At the r2SCAN+U level, Fe₃YSr₂O₈ (P4/mmm) shows an average phonon frequency of the Sr atoms of 127 cm⁻¹, an average phonon frequency of the Y atoms of 175 cm⁻¹, an average phonon frequency of the Fe atoms of 271 cm⁻¹ and an average phonon frequency of the O atoms of 390 cm⁻¹. According to r2SCAN+U, RbFeSe₂O₈ (P321) (remark: has imaginary modes; without LO-TO splitting) has a highest-frequency Γ mode without LO–TO splitting of 970 cm⁻¹. At the HSE06 + SOC level, valence-band holes in TiGeTe₆ (C2/m) shows a S (300 K, doping 1e+18 cm⁻³) of 499 μV K⁻¹, a S (300 K, doping 1e+19 cm⁻³) of 305 μV K⁻¹, a S (300 K, doping 1e+20 cm⁻³) of 135 μV K⁻¹ and a S (300 K, doping 1e+21 cm⁻³) of -1 μV K⁻¹. At the r2SCAN+rVV10 level, Ag2TeS (Cmc21) shows a formation energy from the elements of -0.01 eV atom⁻¹. According to r2SCAN+rVV10, AlAgGeTe₄ (I-4) has an energy above hull (E_hull) of 0.0 meV per atom, a cohesive energy of the solid of 3.25 eV atom⁻¹, a calculated density of 5.51 g cm⁻³ and a formation energy per atom including spin-orbit coupling of -0.246 eV atom⁻¹. At the r²SCAN level, OsPr₃O₇ (Cmcm) shows a formation energy from the elements of -2.89 eV atom⁻¹. According to r2SCAN + SOC, chalcopyrite magnesium silicon arsenide has an intrinsic Seebeck coefficient along the a axis at 900 K of -316 μV K⁻¹ and an intrinsic c-axis thermopower at 900 K of -254 μV K⁻¹. According to r2SCAN+U, SrMnF5 (C2/c) has a d_NN(Mn–F) of 1.82 angstrom and a d_NN(Sr–F) of 2.40 angstrom. At the r²SCAN level, monoclinic Sn₅Cu₆ (for T = 300 K) shows a median heat-carrier MFP of 19 nm, a median group velocity of heat-carrying phonons of 2.1 km/s and a median heat-carrier lifetime of 8.2 ps. At the r²SCAN level, Cu2Al2SeS3 (C2) (at 600 K) shows a phononic part of the thermal conductivity for heat flow along the crystallographic a axis of 2.8 W/mK, a κ_L,b of 2.5 W/mK and a c-axis phonon thermal conductivity k_ph of 2.8 W/mK. According to HSE06, Ca₅SrO₆ (C2/m) has an ε_∞ of 3.35, a refractive index n of 1.83, an optical anisotropy Δn of 0.001, an optical reflectivity at photon energies below E_g of 0.086 and an electronic polarisability of 18.1 Å³ per formula unit. According to r²SCAN, CdK₆O₄ (P6₃mc) has an ε_∞ of 3.15, an ionic dielectric constant ε_ion of 6.08, a refractive index n of 1.77, an optical anisotropy Δn of 0.006, an optical reflectivity at photon energies below E_g of 0.078 and an electronic polarisability of 21.4 Å³ per formula unit. At the HSE06 level, the Ti 2p3/2 core level of AlB2-type TiB2 (P6/mmm) shows a binding energy with respect to E_F of 454.44 eV. At the r²SCAN level, tetragonal tin(II) fluoride (remark: signs depend on the cell's orientation) shows an ionic contribution to the Pockels coefficient r41 of 0.82 pm/V. At the r²SCAN level, Ru₇B₃ (P6₃mc) shows a temperature coefficient of resistance (TCR) at 300 K of 0.38 % per K, a volume resistivity at 77 K of 19 micro-ohm cm, a resistivity of a 8 nm nanowire along the most favorable of the three axes at 300 K of 120 micro-ohm cm, a current-weighted electron mean free path at 300 K of 1.4 nm, a τ_Drude (300 K) of 4.8 fs and an electronic thermal conductivity from the Wiedemann–Franz law at 300 K of 5.3 W/mK. At the r2SCAN + SOC level, valence-band holes in GaY₃C (Pm-3m) (remark: The undoped crystal's own electrons and holes change the coefficient by 10 μV/K or more up to 10²⁰ per cm³ at 300 K, up to 10²⁰ at 600 K and up to 10²¹ at 900 K, and the second set's often at heavier doping and lower temperature too. Those values, of which some even have their sign reversed, hang on the overlap, and on giving electrons and holes the same relaxation time. r2SCAN can close a real gap. HSE06 gives these bands no gap) shows a maximum power factor divided by relaxation time at 300 K of 9.7 ×10¹⁰ W/(m K² s), a maximum power factor divided by relaxation time at 600 K of 27 ×10¹⁰ W/(m K² s) and a maximum power factor divided by relaxation time at 900 K of 32 ×10¹⁰ W/(m K² s). According to HSE06 + SOC, electrons in the conduction band of thorium titanate (C2/c) has a maximum power factor divided by relaxation time at 300 K of 15 ×10¹⁰ W/(m K² s), a maximum power factor divided by relaxation time at 600 K of 17 ×10¹⁰ W/(m K² s) and a maximum power factor divided by relaxation time at 900 K of 17 ×10¹⁰ W/(m K² s). According to HSE06 + SOC, valence-band holes in lead zirconium oxide (R-3c) has a S (900 K, doping 1e+18 cm⁻³) of 706 μV K⁻¹, a S (900 K, doping 1e+19 cm⁻³) of 508 μV K⁻¹, a S (900 K, doping 1e+20 cm⁻³) of 313 μV K⁻¹ and a S (900 K, doping 1e+21 cm⁻³) of 138 μV K⁻¹. At the r2SCAN+rVV10 level, RhTe6Br3 (R-3c) (at 300 K) shows a cubic force at classical thermal amplitudes (% of harmonic) of 18, a percent 4-phonon contribution to τ⁻¹ of heat-carrying phonons of 14 and a percentage contribution of tunneling to thermal conductivity of 9. At the r2SCAN + SOC level, valence-band holes in Sn₂CaO₄ (Imma) shows a maximum power factor divided by relaxation time at 300 K of 9.1 ×10¹⁰ W/(m K² s), a maximum power factor divided by relaxation time at 600 K of 25 ×10¹⁰ W/(m K² s) and a maximum power factor divided by relaxation time at 900 K of 40 ×10¹⁰ W/(m K² s). At the r²SCAN level, AlBa₄SbO₈ (Cmmm) shows a strongest IR peak position of 307 cm⁻¹, an intensity of the strongest IR band of 1605 km/mol, an IR intensity summed over all modes of 10572 km/mol and a largest ω_LO among the polar modes of 640 cm⁻¹. At the r2SCAN+rVV10 and r2SCAN level, NH₄NaPO₃F·H₂O (Pc) shows a C44 of 9.0 GPa, a C55 of 14.5 GPa, a C66 of 18.3 GPa, a C15 of 1.8 GPa, a C25 of 2.2 GPa and a C35 of 2.4 GPa. At the r²SCAN level, ScY₅N₆ (C2/m) shows an ε_∞ of 9.74, an ionic dielectric constant ε_ion of 101, a refractive index n of 3.12, an optical anisotropy Δn of 0.009, an optical reflectivity at photon energies below E_g of 0.265 and an electronic polarisability of 30.1 Å³ per formula unit. At the r²SCAN level, Bi₁₄O₂₄S (Cm) shows an energy above hull (E_hull) of 0.0 meV per atom, a cohesive energy of the solid of 3.98 eV atom⁻¹, a calculated density of 8.47 g cm⁻³ and a formation energy per atom including spin-orbit coupling of -1.180 eV atom⁻¹. According to r²SCAN, Sc₄Sr₃O₉ (R3) has a longitudinal e_max of 3.14 C m⁻², an effective d_33 along the optimum direction of 13.2 pC/N, a maximum shear piezoelectric coefficient d of 12.0 pC/N, a magnitude of the hydrostatic piezoelectric strain constant of 8.7 pC/N, a maximum longitudinal piezoelectric voltage coefficient g_33* of 23.3 mV m/N and a highest thickness coupling coefficient k_t² of 6.8 %. At the r²SCAN level, BaGeV2O8 (C2/m) shows an average volume per atom of 14.7 Å³/atom. At the r²SCAN level, BaSrZn2O2Te2 (P3m1) shows an average phonon frequency of the Ba atoms of 98 cm⁻¹, an average phonon frequency of the Sr atoms of 116 cm⁻¹, an average phonon frequency of the Zn atoms of 150 cm⁻¹, an average phonon frequency of the O atoms of 347 cm⁻¹ and an average phonon frequency of the Te atoms of 104 cm⁻¹. According to r²SCAN, the Sb 3d core level of hexagonal Ge2Sb2Te5 (P-3m1) (reference: antimony, in space group 166) has an electron binding energy with the valence band edge E_v taken as zero of 528.78 eV, a core-level binding energy shift of 0.58 eV, an initial-state term of the binding energy shift ΔE_B of 0.39 eV and a final-state contribution to the core-level shift of 0.19 eV. According to r2SCAN + SOC, electrons in the conduction band of zinc blende GeSi (remark: The undoped crystal's own electrons and holes change the coefficient by 10 μV/K or more up to 10¹⁹ per cm³ at 900 K, and the second set's often at heavier doping and lower temperature too. Those values hang on the gap, and on giving electrons and holes the same relaxation time. r2SCAN usually makes a gap too narrow. HSE06 gives these bands a gap of 1.04 eV) has a S (900 K, doping 1e+18 cm⁻³) of -230 μV K⁻¹, a S (900 K, doping 1e+19 cm⁻³) of -445 μV K⁻¹, a S (900 K, doping 1e+20 cm⁻³) of -269 μV K⁻¹ and a S (900 K, doping 1e+21 cm⁻³) of -116 μV K⁻¹. According to r²SCAN, gadolinium cuprate (Cmce) (for T = 300 K) has a lattice thermal conductivity of 6.9 W/mK, a lattice thermal conductivity κ_pure of isotopically pure material of 7.0 W/mK, a phonon thermal conductivity for a grain size of 100 nm of 5.3 W/mK, a lattice thermal diffusivity of 2.6 mm²/s, a constant-volume heat capacity of 2.66 MJ/(m³ K) and a heat-capacity-weighted phonon–phonon linewidth in per cent of frequency of 2.4. At the r²SCAN level, Nd₃WO₉B (P6₃) shows a static k value of 14.6. At the r2SCAN + SOC level, valence-band holes in ZnAg₂GeSe₄ (I-4) (remark: The undoped crystal's own electrons and holes change the coefficient by 10 μV/K or more up to 10¹⁹ per cm³ at 900 K, and the second set's often at heavier doping and lower temperature too. Those values, of which some even have their sign reversed, hang on the gap, and on giving electrons and holes the same relaxation time. r2SCAN usually makes a gap too narrow. HSE06 gives these bands a gap of 1.23 eV) shows a S (300 K, doping 1e+18 cm⁻³) of 450 μV K⁻¹, a S (300 K, doping 1e+19 cm⁻³) of 266 μV K⁻¹, a S (300 K, doping 1e+20 cm⁻³) of 137 μV K⁻¹ and a S (300 K, doping 1e+21 cm⁻³) of 67 μV K⁻¹.